Simulation summary

| compound | symmetry | case | theory | remark | result |
|---|---|---|---|---|---|
| PbSi4C5 | Imm2 | - | PET-OMat-S (machine-learned potential) | - | heat of formation 0.2 eV per atom |
| rhombohedral ordered Mg0.4Hg0.4Zn0.2Se | #160 | - | BLYP+D3 | - | hole conductivity effective mass (directional harmonic mean) 0.189 m_0 |
| tetragonal Al2SiS | #122 | -2% [100] uniaxial strain | DFT-r2SCAN | without LO-TO splitting | ω_max(Γ) 481 1/cm |
| cubic ordered CsSr0.5Ca0.5Cl3 | #225 | - | DD-RSH-CAM | - | theoretical E_gap 8.5 eV |